Computed values

According to HSE06 on r²SCAN geometries, an O atom (bonded to 2 In and 1 Ga; 2.67 Å from the defect) at interstitial H (charge -1; as a hydroxyl; nearest metals Ga at 2.3 Å, Ga at 2.8 Å, In at 3.3 Å, In at 3.3 Å and In at 3.6 Å) in amorphous InGaZnO4 (cooled at 270 K/ps) (remark: such values missed their lab check; a learned potential made the glass; metals trap two of the electrons, and in HSE06 such forms are almost never as stable as charge +1) has a quadrupole coupling C_Q of ¹⁷O of 2.90 MHz.